Calculated properties

Formula	System	Method	Remark	Initial-state oxygen 1s core-electron binding energy minus its mean value in the film without defects [eV]	Initial-state oxygen 1s core-electron binding energy minus that of the same atom without the defect [eV]
amorphous InGaZnO₄ quenched at 270 K/ps	O atom (bonded to 1 In, 2 Ga and 1 Zn; 3.04 Å from the defect) at an O vacancy (charge 0; the missing O was bonded to 1 In, 1 Ga and 1 Zn; nearest metals Ga at 1.6 Å, In at 2.4 Å, Zn at 2.5 Å, Zn at 2.8 Å and In at 3.0 Å)	r2SCAN meta-GGA	not checked against measurements; a learned potential made the glass; it may ionize in a larger cell; with the core hole its sign may differ	0.37	0.08